Calculated properties

orthorhombic Ti3TaNb2GeSi2 in Amm2; PET-MAD-S 1.6 (machine-learned potential); bulk modulus K: 163 GPa